crystal	space group	case	theory	remark	formation enthalpy [eV]
Ba4GeP	P4/mmm	neutral Ba vacancy defect, pure-element reservoirs, 24-atom supercell	MACE-MPA-0 (machine-learned potential)	-	0.77
La2BiO5	C2	neutral native O interstitial, pure-element reservoirs, 32-atom supercell	DFT-r2SCAN	doubtful: a reported test of magnetic order or of stability may not show what is said of it	-1.10